r²SCAN run on Hf₃AuCN in P-3m1, #164 finished: states at the Fermi level per eV per atom of its element (Hf 5d) = 0.38, states at the Fermi level per eV per atom of its element (Au 5d) = 0.081, states at the Fermi level per eV per atom of its element (C 2p) = 0.070, states at the Fermi level per eV per atom of its element (N 2p) = 0.085
r2SCAN+rVV10 run on VBr4F6 in P21/c finished: nearest neighbours (V–F) = 1.76 Å, nearest neighbours (Br–Br) = 2.26 Å